DFT results

| crystal | symmetry | case | functional | remark | result | experiment |
|---|---|---|---|---|---|---|
| beta-TaNO | P21/c | In-for-Ta substitution, site fraction 1/8 | PBE0 | doubtful: the moment doesn't fit the electron count, so bands are partly filled on this k-mesh | calculated width of the largest electronic gap close to EF 1.480 eV; calculated E_gap (HOMO-LUMO) 0.000 eV; net magnetic moment of the simulation cell (spin only) 1.75 Bohr magnetons; largest single-site spin moment (m_max) 0.433 Bohr magnetons | undoped TaNO (P21/c): band gap = 2.5 eV |
| Nb2Ta2CN3 | Cm | - | HSE06 | doubtful: it includes the strain energy of another functional's geometry | ΔEf -1.1 eV/atom | - |
| Al12Cr | - | (001) film, thickness ≈ 8 Å, Si substituted for the outermost Al | HSEsol | - | N(E) within ~0.2 eV of EF 0.423 states/eV per atom | - |
| SrGaAlSe4 | P4/nbm | (101) surface, 12.0 Å film | BEEF-vdW | doubtful: it includes the strain energy of another functional's geometry | surface energy γ 0.6 J/m^2 | - |
| In3ZnAsSe4 | P1 | Hf-for-In substitution (site 2 of 3), site fraction 1/12 | r2SCAN | - | unit-cell parameter a 5.894 angstrom; b lattice parameter 7.147 angstrom; lattice parameter c 7.233 angstrom; ⟨d⟩ from the doped site to its 4 NNs 2.560 angstrom; change in average atomic volume 0.684 % | - |
| Rh6HfSiP3 | P-6 | neutral P vacancy, 33-atom supercell | r2SCAN+SOC | - | N(E) within ~0.4 eV of EF 0.473 states/eV per atom | - |
| Au5La | P6/mmm | Sc-for-La substitution, site fraction 1/6 | r2SCAN | - | unit-cell parameter a 5.536 angstrom; lattice parameter c 4.725 angstrom; ⟨d⟩ from the doped site to its 6 NNs 3.039 angstrom; change in average atomic volume -0.944 % | - |
| NbPdSi | Pnma | Li substituting for Si, 12.5% Li | PBEsol | - | N(E) within ~0.4 eV of EF 0.541 states/eV per atom | - |
| CoYGe | P4/nmm | - | optB86b-vdW | - | N(E) within ~0.4 eV of EF 0.904 states/eV per atom | - |
| InIrSr2O6 | C2/m | neutral Sr vacancy, 30-atom supercell | mBEEF | - | N(E) within ~0.4 eV of EF 0.404 states/eV per atom; spin polarization near the Fermi level -39.22 %; net magnetic moment of the simulation cell (spin only) 5.878 Bohr magnetons; largest single-site spin moment (m_max) 1.349 Bohr magnetons | - |
| Pd4Sc3Mg2 | - | (0001) film, ca. 9 Å thick, in the ordered crystal's own setting, outermost Sc sites occupied by Y | HSE06 | - | calculated band-gap energy 0.0 eV | - |
| Sn4Pb4Se3Te5 | Cm | neutral Se on the Te site (site 1 of 4), 32-atom supercell | r2SCAN | - | calculated width of the largest electronic gap close to EF 0.545 eV; calculated E_gap (HOMO-LUMO) 0.545 eV | - |
| manganese (Mn) | Pm-3n | (111)-oriented surface, d_slab = 4.1 Å | PBEsol | doubtful | work function 3.7 eV | Mn (I-43m): work function = 4.1 eV (photoelectric) |
| CoTeBr | Pmmn | sheet, layer number N = 1 | MACE-MPA-0 (machine-learned potential) | doubtful: it includes the strain energy of another functional's geometry | ΔEf -0.3 eV/atom | - |
| MnBaP2Se8 | P-3 | - | HSE06 | - | largest single-site spin moment (m_max) 3.807 Bohr magnetons | - |
| SnGe | Pmma | (001)-oriented surface, 18.5 Å thick hydrogen-passivated film | rSCAN | doubtful: it includes the strain energy of another functional's geometry | surface energy referenced to the bulk and molecular H2 0.795 J/m^2 | - |
| Ca2Pt4AuSn3 | P-4m2 | neutral Ca-on-Sn antisite (5-fold site), 30-atom cell, from the pure elements | HSE06 | doubtful: it includes the strain energy of another functional's geometry | formation energy E_f 0.7 eV | - |
| CdPb5S6 | C2/m | - | HISS | - | calculated direct band gap 1.597 eV | - |
| Zn4Ag4Au | I4/mmm | - | SevenNet-0 (machine-learned potential) | - | bulk modulus 89 GPa | - |
| ZrAuCu4 | F-43m | neutral Cu-on-Au antisite, 24-atom cell, from the pure elements | PBEsol | - | formation energy E_f 1.0 eV | - |
| Ti4Nb4Zn | I4/mmm | (100) surface, 9.4 Å film | PBEsol | - | work function 3.6 eV | - |
| Bi2AuRb2Cs3 | R-3m | - | HISS | - | calculated band-gap energy 1.2 eV | - |
| Pt3W | Pmmn | (001)-oriented surface, d_slab = 9.7 Å | MS-B86bl | doubtful: it includes the strain energy of another functional's geometry | surface energy γ 2.0 J/m^2 | - |
| CaSrNH | Imma | - | r2SCAN | - | ΔEf -0.8 eV/atom | - |